IrZrSi [No. 62]
functional: r²SCAN
elastic constant (C44): 135 GPa
elastic constant (C55): 132 GPa
elastic constant (C66): 128 GPa

ScHfNiPt [F-43m]
functional: r²SCAN
electrons per atom (filled shells, Sc 3d): 1.8
band centre from the Fermi level (filled shells, Sc 3d): -2.84 eV
electrons per atom (filled shells, Hf 5d): 3.1
band centre from the Fermi level (filled shells, Hf 5d): -3.01 eV
electrons per atom (filled shells, Ni 3d): 8.9
band centre from the Fermi level (filled shells, Ni 3d): -2.00 eV

InZn$_{5}$Sr$_{2}$ [No. 63]
functional: r²SCAN
mean Bader charge (Sr): 1.34 e
mean Bader charge (Zn): -0.37 e
mean Bader charge (In): -0.84 e

Mn$_{2}$CoAc$_{3}$O$_{9}$ [No. 164]
functional: r2SCAN+U
formation energy: -2.89 eV/atom

Sc3FeZn2 [P4/mmm]
functional: r²SCAN
states at the Fermi level per eV per atom of its element (Sc 3d): 0.85
states at the Fermi level per eV per atom of its element (Fe 3d): 1.65
states at the Fermi level per eV per atom of its element (Zn 3d): 0.015

CaPdAl2 [Cmcm]
functional: r²SCAN
remark: metallic, and in good metals electrons carry most of the heat
bulk over shear modulus: 1.56
longitudinal sound speed: 5.18 km/s
transverse sound speed: 3.04 km/s
mean sound speed: 3.37 km/s
Debye temperature: 370 K
minimum lattice thermal conductivity: 0.85 W/(m K)

MgZn2(AsO4)2 [P21/c]
functional: r²SCAN
mean electron effective mass: 0.40 m_e

Pu$_{2}$H$_{2}$IBr$_{3}$ [No. 156]
functional: HSE
calculated band gap: 2.71 eV

CeOS [No. 129]
functional: r²SCAN
energy above hull: 0.0 meV/atom
cohesive energy: 6.19 eV/atom
density: 6.23 g/cm³

Cu5GaSe6 [Fmm2]
functional: r²SCAN
resistivity times mean free path along worst axis: 25.9 ×10⁻¹⁶ Ω m²

In$_{3}$AuPt$_{2}$Sc$_{3}$ [No. 189]
functional: r²SCAN
bulk modulus: 116 GPa

Sr3Fe2RuO9 [P-3m1]
functional: r2SCAN+U
reflectance (450 nm): 24 %
reflectance (550 nm): 35 %
reflectance (633 nm): 24 %
reflectance (650 nm): 22 %

FePt3 [I4/mmm]
functional: r²SCAN
interband ε2 (3 eV): 17
interband ε2 (5 eV): 5.6

VZnF$_{6}$ [No. 12]
functional: r2SCAN+U
electrons per atom (filled shells, Zn 3d): 9.9
band centre from the valence band top (filled shells, Zn 3d): -4.24 eV
electrons per atom (filled shells, V 3d): 2.7
band centre from the valence band top (filled shells, V 3d): -4.05 eV
electrons per atom (filled shells, F 2p): 5.6
band centre from the valence band top (filled shells, F 2p): -4.16 eV

PdSc$_{3}$Se [No. 63]
functional: r²SCAN
absorption of a small sphere in water (400 to 700 nm): 20 μm²/μm³
absorption of a small sphere in water (700 to 1350 nm): 7.0 μm²/μm³

Ga$_{6}$InZn$_{2}$ [No. 123]
functional: r²SCAN
width of hyperbolic range: 0.00 eV
mean interband ε2 from 800 to 2500 nm: 88

InCu$_{2}$BaS$_{4}$ [No. 121]
functional: r²SCAN
states at the Fermi level: 0.35 per eV per atom

Tm$_{2}$BaTe$_{4}$ [No. 62]
functional: r2SCAN+rVV10
elastic constant (C11): 78.6 GPa
elastic constant (C12): 25.9 GPa
elastic constant (C13): 29.5 GPa
elastic constant (C22): 79.1 GPa
elastic constant (C23): 33.9 GPa
elastic constant (C33): 81.2 GPa

Y5Zn4Al [P4/mmm]
functional: r²SCAN
states at the Fermi level: 0.78 per eV per atom

AuRuBaP [No. 129]
functional: r²SCAN
interband ε2 (0.5 eV): 26
interband ε2 (0.75 eV): 40
interband ε2 (1 eV): 24
interband ε2 (1.25 eV): 13
interband ε2 (1.5 eV): 11
interband ε2 (2 eV): 13

BaGeSiS$_{4}$ [No. 11]
functional: r2SCAN+rVV10
elastic constant (C46): 4.4 GPa

In$_{2}$BaP$_{2}$ [No. 194]
functional: r2SCAN+rVV10
calculated least direct gap slope with log volume: -5.36 eV
hydrostatic bulk modulus: 55.5 GPa

YPO [Pnma]
functional: HSE
calculated band gap: 0.00 eV

WInBiO$_{6}$ [No. 163]
functional: r²SCAN
distance to the next valence band: 1.11 eV

Au$_{2}$La$_{5}$ [No. 15]
functional: r²SCAN
nearest neighbours (La–Au): 3.06 Å

Y4Ru2Pt [R-3m]
functional: r²SCAN
resistivity times mean free path along worst axis: 26.2 ×10⁻¹⁶ Ω m²

AlWTi$_{3}$ [No. 12]
functional: r²SCAN
states at the Fermi level per eV per atom of its element (Ti 3d): 0.99
states at the Fermi level per eV per atom of its element (W 5d): 0.51
states at the Fermi level per eV per atom of its element (Al 3p): 0.28

GaZn$_{3}$Au$_{4}$ [No. 139]
functional: r²SCAN
formation energy: -0.17 eV/atom

Ca5Al2Sb6 [Pbam]
functional: r2SCAN+rVV10
calculated band gap: 0.37 eV
observed: optical gap 0.65 eV (Ca5Ga2As6 type, optical absorption)

SrNiPdSb2 [P4/nmm]
functional: r²SCAN
unscreened plasma energy of free electrons: 3.95 eV
least unscreened plasma energy over polarisations: 1.96 eV
lowest plasmon: 13.90 eV
plasmonic quality −ε1/ε2 at 633 nm: 0.38
sunlight absorbed by an opaque piece: 42 %
daylight through a 10 nm film: 49 %

Rb$_{10}$O$_{3}$Br$_{4}$ [No. 139]
functional: r2SCAN+rVV10
formation energy: -1.53 eV/atom

Ga$_{2}$Zn$_{2}$MgCa [No. 164]
functional: r²SCAN
unscreened plasma energy of free electrons: 5.25 eV
lowest plasmon: 13.02 eV
sunlight absorbed by an opaque piece: 37 %
daylight through a 10 nm film: 15 %
width of hyperbolic range: 0.00 eV
mean interband ε2 from 800 to 2500 nm: 28